DFT results

Sr2ZrPbO6 (No. 225) by PBE (remark: doubtful: it includes the strain energy of another functional's geometry) → formation energy -2.42 eV atom⁻¹
Ge5SnN8 (No. 82) by PBEsol (remark: doubtful) → formation energy -0.07 eV atom⁻¹